First-principles data

Compound & Space group & Case & Theory & Result \\
\hline
ordered Sn0.5Ge0.5 & Cm & ε_biax = -1% in the (001) plane & DFT (PBE) & longest distance from Ge to its first shell of neighbours 3.383 Å; strain normal to the (001) plane 1.059 % \\
Ca2Ge4HfMg2Sc & Amm2 & ε_biax = -1.6% in the (001) plane & DFT (PBEsol) & longest distance from Ge to its first shell of neighbours 2.993 Å; strain normal to the (001) plane 0.777 % \\
Sn2GeSiO8 & Cmmm & - & DFT (PBEsol) & longest distance from Ge to its first shell of neighbours 1.962 Å \\
GeO2Zn & Cmc2_1 & under 1.5 GPa & rev-vdW-DF2 & longest distance from Ge to its first shell of neighbours 1.892 Å; change in volume -1.591 % \\